Crystal; Case; Theory; Remark; Energy relative to the separated atoms at R = 2 Å [eV]; Energy relative to the separated atoms at R = 2.2 Å [eV]; Energy relative to the separated atoms at R = 2.4 Å [eV]
single gas-phase pair of neutral Ag and Pb atoms; lowest electronic state found, relative to the separate atoms; scalar-relativistic MP2; "not checked against measurements; lacks spin-orbit coupling, which matters here"; 2.133; -0.443; -1.397